| crystal | space group | case | method | remark | m_e* [m_0] |
|---|---|---|---|---|---|
| Li3N | P6/mmm | +1% biaxial strain in the (0001) plane, other dimensions held | DFT (PBEsol) | - | 0.31 |
| Hf3GeO8 | P2/m | at 3 GPa | DFT (PBEsol) | - | 0.54 |
| BaCaTi2O6 | Fm-3m, cubic | -1.5% (111) biaxial strain | r2SCAN+SOC | doubtful: the result may have an error that comes from the set-up or the analysis | 0.60 |
| PbSc2ZrO6 | R32, rhombohedral | - | TPSS | - | 0.74 |